At the r²SCAN level, monoclinic Cu₂MgGeO₄ (C2/m, No. 12) shows a shear modulus of 65 GPa and a Young's modulus of 171 GPa.